Computed values

When Co1 Na3 O8 Pd3 (space group C2/m, #12) is calculated with HSE06 hybrid DFT, the computed band gap is 1.63 eV.

We ran HSE06 hybrid DFT on F8 Sr1 Y2 (space group P4/mmm, #123) and found that its computed least direct gap is 8.98 eV and its computed band gap with spin-orbit coupling is 8.98 eV.

We ran r2SCAN shifted to the HSE06 gap with spin–orbit coupling on CaBi2HfO6 (space group R3) and found that its refractive index at 589 nm (across c) is 2.38 and its refractive index at 589 nm (along c) is 2.31.

When H8 O8 Pb1 Sr2 (space group P2_1/c, #14) is calculated with r2SCAN meta-GGA, the distance to the next valence band is 0.00 eV.

When C9H18N4O5 (space group P2_1, #4) is calculated with r2SCAN+rVV10, the nearest neighbours (H–O) is 0.99 Å, the nearest neighbours (H–N) is 1.03 Å, the nearest neighbours (C–H) is 1.08 Å, the nearest neighbours (C–O) is 1.23 Å, the nearest neighbours (C–N) is 1.32 Å and the nearest neighbours (C–C) is 1.37 Å.

When Al1 Ti5 Zn4 (space group P4/mmm, #123) is calculated with r2SCAN meta-GGA, the volume is 15.5 Å³ per atom.

When Sc4AgAl12 (space group Im-3m) is calculated with r2SCAN meta-GGA, the unscreened plasma energy of free electrons is 3.35 eV, the lowest plasmon is 14.93 eV, the plasmonic quality −ε1/ε2 at 633 nm is 0.19, the sunlight absorbed by an opaque piece is 37 %, the daylight through a 10 nm film is 18 % and the mean interband ε2 from 800 to 2500 nm is 44.

We ran r2SCAN+rVV10 on Ba4AsH5 (space group C2/m) and found that its hole mass (along b) is 0.68 m_e and its hole mass (at 3° from the normal to the ab plane) is 11 m_e.